Computed values

AgBa₂LiSb₂ (space group P-6m2) by PET-MAD-S 1.6 (machine-learned potential) → atomic volume 31.8 Å3/atom
GaAgMgSe₃ (space group Cm) by PET-MAD-S 1.6 (machine-learned potential) → incompressibility 50 GPa
LaTeF (space group R-3m) by DFT (PBEsol) → minimum optical phonon frequency ω_min at the Γ point (imaginary modes negative) 13.53 cm-1, direction-averaged optical dielectric constant 7.128, direction-averaged n(0) 2.670
In3Al2P2As3 (space group R3m), on the lattice of In3Ga2P2As3 by PBEsol0 → calculated lowest direct band-gap energy E_dir 2.121 eV
YLiSeTe (space group R3m) by PET-MAD-S 1.6 (machine-learned potential) → atomic volume 25.8 Å3/atom
MoN (space group P6₃/mmc), (10-10) plane strained biaxially by -1.2% by hybrid DFT (HSE06) → minimum optical phonon frequency ω_min at the Γ point (imaginary modes negative) 125.7 cm-1
CuGeSbTe (space group R3m), shear strain of +3.6% between the [0001] and [11-20] directions by TASK → D(E) averaged from about 0.2 eV below to about 0.2 eV above E_F 0.133 states/eV per atom
ZnHgTe₂ (space group P-4m2), (001) plane strained biaxially by +3% by DFT (r2SCAN) → mean phonon thermal conductivity κ_ph at a temperature of 300 K 1.826 W m⁻¹ K⁻¹, κ_lat ⊥ c at 300 K 2.104 W m⁻¹ K⁻¹, lattice thermal conductivity κ_L along c at 300 K 1.269 W m⁻¹ K⁻¹, isotopically pure lattice thermal conductivity κ_pure at 300 K, averaged over x, y and z 1.839 W m⁻¹ K⁻¹
Cs2SnClBr5 (space group I4mm) by DFT (LDA) → calculated lowest direct band-gap energy E_dir 1.023 eV
Al₅InN₆ (space group P31m) by PET-OMAD-S (machine-learned potential) → formation energy -1.23 eV per atom
LuCsO₂ (space group P6₃/mmc) by MACE-MPA-0 (machine-learned potential) → minimum optical phonon frequency ω_min at the Γ point (imaginary modes negative) 38.22 cm-1
V₁₀NbTa (space group C2/m) by optB88-vdW → D(E) averaged from about 0.4 eV below to about 0.4 eV above E_F 1.619 states/eV per atom